First-principles data

RbSrPuBr6 (space group P-31c) | r2SCAN+rVV10 | E(VB) − E(VB−1) in the spin channel of the valence-band maximum 0.00 eV | ΔE to VB top of opposite spin 1.85 eV
Ag₂Br₆LiPd (space group #1) | r2SCAN+rVV10 | E(VB) − E(VB−1) in the spin channel of the valence-band maximum 0.02 eV
Mg₁₄NiO₁₆Sr (space group #47) | r2SCAN+U | E(VB) − E(VB−1) in the spin channel of the valence-band maximum 0.29 eV
ZnCoP2O7 (space group C2) | r2SCAN+U | E(VB) − E(VB−1) in the spin channel of the valence-band maximum 0.16 eV